Simulation summary

We ran PBEsol on B at the coincidence interface of Ru(0001) with Ti(0001) (one solute atom per 1.01 nm², matched at 16:13 surface cells, rotated by 13.9°, Ti strained by 2.2% and 2.2%) (remark: the same calculation in r2SCAN missed its lab check; an idealized interface, with no sites tried inside the Ti; the conductor would break within itself first) and found that its Rice-Wang strengthening energy per solute atom (positive = strengthening, negative = embrittling), solute remaining on the Ti surface is 0.33 eV.

When Cu substituting for Mo at the coincidence interface of tetragonal MoSi2(110) with two sheets of graphene (one solute atom per 0.71 nm², matched at 4:13 surface cells, rotated by 13.9°, graphene strained by 2.1% and 1.8%) is calculated with r2SCAN+rVV10 (remark: the same calculation in r2SCAN missed its lab check; an idealized interface, with no sites tried inside the graphene), the Rice-Wang change in work of separation per solute atom, solute on the MoSi2 fracture surface (negative if embrittling) is -0.21 eV and the solute-induced change in the work of separation per unit area, with the solute left on the MoSi2 fracture surface is -0.05 J m-2.

We ran r2SCAN on Li at the Σ5 (310)[001] symmetric tilt grain boundary in fcc Cu (one solute atom per 0.81 nm²) (remark: only its sign was checked against measurements) and found that its ΔW_sep per solute atom (Rice-Wang), solute at the most stable site of either fracture surface, negative for embrittlement is -0.60 eV and its change in ideal work of separation per area, solute in its most stable free-surface site on either side is -0.12 J m-2.

We ran RPBE on gold at the coincidence-lattice interface between the (110) face of Mo and the (0001) face of Ru (1.05 nm² of interface per solute atom, supercell with 15:16 surface cells, rotation angle 24.7°, in-plane strains in Ru of 3% and 0.9%) (remark: the same calculation in r2SCAN missed its lab check; an idealized interface, with no sites tried inside the Ru) and found that its Rice-Wang strengthening energy per solute atom (positive = strengthening, negative = embrittling), solute remaining on the Ru surface is -0.91 eV.

We ran r2SCAN on Cl at the Ir/TaN coincidence phase boundary, (111) plane of Ir against the N-terminated (0001) plane of WC-type TaN (one solute atom per 1.02 nm², with TaN strained 2.7% and 2.7% to fit a 16:13 surface-cell match at 13.9° rotation) (remark: this method missed its lab check; an idealized interface, with no sites tried inside the TaN; the fracture surfaces are metastable; the host has moments that may be an artifact) and found that its Rice-Wang strengthening energy per solute atom (positive = strengthening, negative = embrittling), solute remaining on the Ir surface is -2.69 eV and its Δ(2γ_int), solute on the Ir fracture surface is -0.42 J m-2.

When Co segregated at the Σ3 (112)[1-10] symmetric tilt grain boundary in fcc Rh (0.71 nm² per solute atom) is calculated with PBEsol (remark: only its sign in r2SCAN was checked against measurements), the effect of solute on work of separation, per solute atom, Rice-Wang (positive = cohesion-enhancing, negative = embrittling), without solute rearrangement to other surface sites is 0.05 eV.

When Cr solute at the Σ17 (530)[001] symmetrical tilt GB in bcc Mo (0.87 nm² per solute atom) is calculated with PBEsol (remark: only its sign in r2SCAN was checked against measurements), the ΔW_sep per solute atom (Rice-Wang), solute at the most stable site of either fracture surface, negative for embrittlement is 0.32 eV.

When interstitial O at the Σ3 (112)[1-10] symmetric tilt grain boundary in rock-salt TiN (one solute atom per 0.88 nm²) is calculated with RPBE (remark: not checked against measurements), the ΔW_sep per solute atom (Rice-Wang), solute at the most stable site of either fracture surface, negative for embrittlement is -1.96 eV.

We ran RPBE on Zr at the coincidence boundary between Cu (111) and 3C-SiC (-1-1-1) terminated by C (one solute atom per 0.72 nm², with SiC strained -1.4% and -1.4% to fit a 13:9 surface-cell match at 13.9° rotation) (remark: the same calculation in r2SCAN missed its lab check; an idealized interface, with no sites tried inside the SiC) and found that its Rice-Wang strengthening energy per solute atom (positive = strengthening, negative = embrittling), solute remaining on the Cu surface is 1.92 eV.

When Hf at the Mo(110)/β-Si3N4(0001) coincidence interface (one solute atom per 1.05 nm², with Si3N4 strained 3.6% and 1.5% to fit a 15:2 surface-cell match at 19.5° rotation) is calculated with RPBE (remark: the same calculation in r2SCAN missed its lab check; an idealized interface, with no sites tried inside the Si3N4; the fracture surfaces are metastable; the parted face has a broken bond, near which the guest sits; includes a transfer of charge that parted faces wouldn't have), the Rice-Wang change in work of separation per solute atom, solute on the Si3N4 fracture surface (negative if embrittling) is -1.54 eV.

We ran RPBE on interstitial C at the (114)[1-10] symmetric tilt grain boundary in C11b WSi2 (0.82 nm² per solute atom) (remark: not checked against measurements) and found that its ΔW_sep per solute atom (Rice-Wang), solute at the most stable site of either fracture surface, negative for embrittlement is -1.78 eV.

When substitutional Mn_Ti at the coincidence-site interface of C54-structure TiSi2(001) with 3C-SiC(111) terminated by Si (solute density one per 0.59 nm², 3:7 coincidence cell, 10.7° rotation, SiC strained by 1.6% and 1%, cell setting with a shortest and c longest) is calculated with RPBE (remark: the same calculation in r2SCAN missed its lab check; an idealized interface, with no sites tried inside the SiC; includes a transfer of charge that parted faces wouldn't have), the Rice-Wang change in work of separation per solute atom, solute on the SiC fracture surface (negative if embrittling) is 1.17 eV.